Simulation summary

magnesium zinc sulfide (Mg₃ZnS₄) [I4̄2m, #121] by PBEsol → lowest optical phonon at the zone centre (negative if imaginary) 106.6 cm⁻¹, mean electronic relative permittivity 4.559, long-wavelength refractive index (mean over directions) 2.135, birefringence (extraordinary less ordinary index) 0.001